r2SCAN gives MgRu2O6 in #150 (for T = 300 K) a median MFP of heat-carrying phonons of 110 nm, a median vg (heat carriers) of 4.3 km s⁻¹ and a median phonon lifetime (heat-carrying modes) of 24 ps.
r2SCAN predicts that TiS in P63/mmc (at 300 K) has a median MFP of heat-carrying phonons of 38 nm, a median vg (heat carriers) of 4.1 km s⁻¹ and a median phonon lifetime (heat-carrying modes) of 9.0 ps.
r2SCAN gives U2ZrS5 in Pnma (at 600 K) a median MFP of heat-carrying phonons of 20 nm, a median vg (heat carriers) of 2.1 km s⁻¹ and a median phonon lifetime (heat-carrying modes) of 8.4 ps.
r2SCAN+U predicts that Y2MnPdO6 in #14 (for T = 300 K) has a median MFP of heat-carrying phonons of 33 nm, a median vg (heat carriers) of 3.2 km s⁻¹ and a median phonon lifetime (heat-carrying modes) of 8.2 ps.
r2SCAN gives Cr2Se3 in P-31c (at 300 K) a median MFP of heat-carrying phonons of 51 nm, a median vg (heat carriers) of 2.4 km s⁻¹ and a median phonon lifetime (heat-carrying modes) of 19 ps.
r2SCAN predicts that NaCl-type GaTe (for T = 300 K) has a median MFP of heat-carrying phonons of 4.9 nm, a median vg (heat carriers) of 1.9 km s⁻¹ and a median phonon lifetime (heat-carrying modes) of 2.5 ps.
r2SCAN predicts that Rb4MgCdPb2 in #12 (for T = 300 K) has a median MFP of heat-carrying phonons of 11 nm, a median vg (heat carriers) of 1.2 km s⁻¹ and a median phonon lifetime (heat-carrying modes) of 8.0 ps.
r2SCAN predicts that Ac2Zr2O7 in #227 (for T = 300 K) has a median MFP of heat-carrying phonons of 26 nm, a median vg (heat carriers) of 2.7 km s⁻¹ and a median phonon lifetime (heat-carrying modes) of 7.4 ps.
r2SCAN predicts that Y2Ti4O11 in #15 (for T = 300 K) has a median MFP of heat-carrying phonons of 11 nm, a median vg (heat carriers) of 3.1 km s⁻¹ and a median phonon lifetime (heat-carrying modes) of 3.4 ps.
r2SCAN gives Ca2PbO4 in #55 (for T = 300 K) a median MFP of heat-carrying phonons of 32 nm, a median vg (heat carriers) of 2.8 km s⁻¹ and a median phonon lifetime (heat-carrying modes) of 10 ps.
r2SCAN predicts that Cu8O7 in #8 (for T = 600 K) has a median MFP of heat-carrying phonons of 19 nm, a median vg (heat carriers) of 3.2 km s⁻¹ and a median phonon lifetime (heat-carrying modes) of 5.7 ps.
r2SCAN gives alpha-Zn3(PO4)2 (for T = 300 K) a median MFP of heat-carrying phonons of 19 nm, a median vg (heat carriers) of 2.1 km s⁻¹ and a median phonon lifetime (heat-carrying modes) of 7.9 ps.
r2SCAN+U predicts that NiPt(BO3)2 in #148 (for T = 300 K) has a median MFP of heat-carrying phonons of 110 nm, a median vg (heat carriers) of 3.6 km s⁻¹ and a median phonon lifetime (heat-carrying modes) of 27 ps.
r2SCAN gives GaSbO4 in I41md (at 600 K) a median MFP of heat-carrying phonons of 27 nm, a median vg (heat carriers) of 3.9 km s⁻¹ and a median phonon lifetime (heat-carrying modes) of 6.5 ps.
r2SCAN+rVV10 gives Ba3Zn2P4 in #12 (for T = 300 K) a median MFP of heat-carrying phonons of 33 nm, a median vg (heat carriers) of 2.3 km s⁻¹ and a median phonon lifetime (heat-carrying modes) of 13 ps.
r2SCAN+U predicts that Ba4FeTi2O10 in #64 (for T = 300 K) has a median MFP of heat-carrying phonons of 12 nm, a median vg (heat carriers) of 2.5 km s⁻¹ and a median phonon lifetime (heat-carrying modes) of 4.8 ps.